Computed values

Formula; System; Functional; Remark; log10 of the net rate per site in s⁻¹ at 150 °C, ignoring competing reactions; log10 of the net rate per site in s⁻¹ at 250 °C, ignoring competing reactions; log10 of the net rate per site in s⁻¹ at 350 °C, ignoring competing reactions; log10 of the net rate per site in s⁻¹ at 450 °C, ignoring competing reactions
methylated amorphous SiO2 with 2.8 Si-CH3/nm² and 1.4 OH/nm² (model of SiOCH); reaction O-H* + Ir(MeCp)(chd) → O-Ir(chd)* + MeCpH (Ir(MeCp)(chd) = (1,3-cyclohexadiene)(methylcyclopentadienyl)iridium), 1.45 nm² cell, gas at 10 Pa; transition-state theory on HSE06-D3(BJ)//r2SCAN+rVV10; "r2SCAN+rVV10 missed its lab check on sticking probabilities; one patch of a glass that a learned potential made; the slab may have a lower form"; -12.7; -9.6; -7.7; -6.6